YCuTe2 (space group P2/m), neutral Cu vacancy, Cu-rich by r2SCAN+rVV10 -> formation energy E_f -0.10 eV
NiCu8(301) (space group I4/mmm), treated as non-magnetic by r2SCAN meta-GGA -> work function φ 4.88 eV
Cu7Si(20-21) (space group P-6m2) by r2SCAN meta-GGA -> surface energy per unit area 1.57 J/m²
Fe5Ni4(105) (space group I4/mmm) by r2SCAN meta-GGA -> work function φ 4.50 eV
Rb3V5O14 (space group P31m) by r2SCANh -> calculated min. direct gap 3.32 eV, density ρ 3.52 g cm⁻³, energy relative to competing phases -13 meV atom⁻¹
wurtzite-derived Mg2PN3, Li at the Mg position (Li_{Mg}) by r2SCAN, against HSE06's band edges -> acceptor ionisation energy (EA − EV) 0.63 eV, depth ΔE of the deepest defect level from the closer of Ec and Ev 0.63 eV
orthorhombic perovskite LaTmO3 by r2SCAN meta-GGA -> shear modulus 74 GPa, E-modulus 192 GPa
Nb3Ga(110) (space group P42/n) by DFT (PBEsol) -> surface energy per unit area 2.02 J/m²